DFT results

* cubic FeAl<sub>12</sub> (space group #204): r²SCAN cell volume per atom 16 Å³ per atom